Calculated properties

Bi2RuFeO6 in P4/mmm by LDA+U → near-Fermi-level density of states (DOS, window half-width ≈ 0.2 eV) 0.384 states/eV per atom, spin polarization ratio near the Fermi energy -5.47 %, maximum local spin moment 4.102 μ_B
TiW in Cmmm, +2.4% shear strain between [010] and [100] by r2SCAN → near-Fermi-level density of states (DOS, window half-width ≈ 0.2 eV) 1.276 states/eV per atom, average Fermi velocity 4.247 10⁵ m/s
Co2NiSi6 in Immm, at 8 GPa by SCAN → near-Fermi-level density of states (DOS, window half-width ≈ 0.2 eV) 0.192 states/eV per atom
antimony in Pm-3m by PBE+D4 (remark: doubtful) → near-Fermi-level density of states (DOS, window half-width ≈ 0.2 eV) 0.493 states/eV per atom
FeGe2SeTe2 in P3m1 by LDA (remark: not the ground state) → near-Fermi-level density of states (DOS, window half-width ≈ 0.2 eV) 0.877 states/eV per atom, spin polarization ratio near the Fermi energy -39.46 %, maximum local spin moment 1.718 μ_B
NaCl-type yttrium antimonide, at 6 GPa by PBEsol → near-Fermi-level density of states (DOS, window half-width ≈ 0.2 eV) 0.150 states/eV per atom, m.p. 2301 K, average Fermi velocity 8.070 10⁵ m/s; vs measured: YSb (cubic, Fm-3m) at ambient pressure: melting point = 2583 K
HfTi3Si4 in Pmmm by r2SCAN+D3(BJ) → near-Fermi-level density of states (DOS, window half-width ≈ 0.2 eV) 0.502 states/eV per atom
SnGeSe4 in Cmmm by PBEsol → near-Fermi-level density of states (DOS, window half-width ≈ 0.2 eV) 0.469 states/eV per atom
MgLu2Ta in Fm-3m by PBEsol → near-Fermi-level density of states (DOS, window half-width ≈ 0.2 eV) 2.049 states/eV per atom, average Fermi velocity 1.891 10⁵ m/s
HgIn5 in P-6m2 by LDA → near-Fermi-level density of states (DOS, window half-width ≈ 0.2 eV) 0.458 states/eV per atom
Mn2MgB2 in Cmmm by LDA → near-Fermi-level density of states (DOS, window half-width ≈ 0.2 eV) 0.652 states/eV per atom
CdPbPF in P-6m2 by revPBE+D3(BJ) → near-Fermi-level density of states (DOS, window half-width ≈ 0.2 eV) 0.266 states/eV per atom, average Fermi velocity 6.272 10⁵ m/s
MnAu2 in I4/mmm, -1.5% biaxial strain in the (001) plane by revPBE → near-Fermi-level density of states (DOS, window half-width ≈ 0.2 eV) 0.300 states/eV per atom, average Fermi velocity 8.455 10⁵ m/s, spin polarization ratio near the Fermi energy 0.30 %, maximum local spin moment 3.882 μ_B; vs measured: unstrained MnAu2 (tetragonal, I4/mmm): ordered moment = 3.04 μB (for Mn, 290 K)
GdRh5 in P6/mmm by PBEsol → near-Fermi-level density of states (DOS, window half-width ≈ 0.2 eV) 1.246 states/eV per atom, spin polarization ratio near the Fermi energy 2.60 %
NiAs-type MoN in P63/mmc, -1.2% uniaxial strain along [0001] by PBEsol → near-Fermi-level density of states (DOS, window half-width ≈ 0.2 eV) 0.445 states/eV per atom, average Fermi velocity 7.145 10⁵ m/s, strain-induced change in total energy 3.077 meV/atom, stress along the uniaxial loading direction (positive for tension) -8.339 GPa
TiCo in R-3m by LDA → near-Fermi-level density of states (DOS, window half-width ≈ 0.2 eV) 1.005 states/eV per atom, average Fermi velocity 3.825 10⁵ m/s
NbTi3Si2Ge2 in Pmm2, +0.8% biaxial strain in the (001) plane by PBEsol → near-Fermi-level density of states (DOS, window half-width ≈ 0.2 eV) 0.508 states/eV per atom, strain-induced change in total energy 1.607 meV/atom, mean in-plane stress σ_∥ (positive = tensile) 2.355 GPa
Ti2Sn in P63/mmc, -1% biaxial strain in the (0001) plane by PBE (remark: doubtful) → near-Fermi-level density of states (DOS, window half-width ≈ 0.2 eV) 0.587 states/eV per atom
CuZnPb2O6 in R3 by PW91 → near-Fermi-level density of states (DOS, window half-width ≈ 0.2 eV) 0.603 states/eV per atom
tetragonal diplatinum silicide, +1% biaxial strain in the (001) plane, other dimensions held by PBEsol+SOC → near-Fermi-level density of states (DOS, window half-width ≈ 0.2 eV) 0.279 states/eV per atom, average Fermi velocity 8.906 10⁵ m/s
MgCoO2 in R-3m by PBEsol → near-Fermi-level density of states (DOS, window half-width ≈ 0.2 eV) 0.693 states/eV per atom, average Fermi velocity 1.268 10⁵ m/s, spin polarization ratio near the Fermi energy -100 %, maximum local spin moment 2.587 μ_B
SnGeO2S2 in Cmmm, at 12 GPa by revPBE+D3(BJ) (remark: doubtful) → near-Fermi-level density of states (DOS, window half-width ≈ 0.2 eV) 0.085 states/eV per atom
Cd3GaN in Pm-3m, on the lattice of Zn3GaN by PBE → near-Fermi-level density of states (DOS, window half-width ≈ 0.2 eV) 0.408 states/eV per atom
CaLa2Ti in P-3m1, on the lattice of CaLa2Zr by PBE → near-Fermi-level density of states (DOS, window half-width ≈ 0.2 eV) 1.490 states/eV per atom, average Fermi velocity 2.350 10⁵ m/s